| Crystal | Space group | System | Functional | Result |
|---|---|---|---|---|
| ordered Hf0.5Zr1.5Zn | P4mm | - | PET-OMat-S (machine-learned potential) | lowest zone-centre optic mode frequency (negative when imaginary) 72.33 cm^-1 |
| MgAl2Se4 | I-42m | +1.5% biaxial strain in the (001) plane | DFT (LDA) | lowest zone-centre optic mode frequency (negative when imaginary) 88.20 cm^-1; direction-averaged optical dielectric constant 5.892; orientationally averaged refractive index in the long-wavelength limit 2.427; birefringence (ne − no) -0.080 |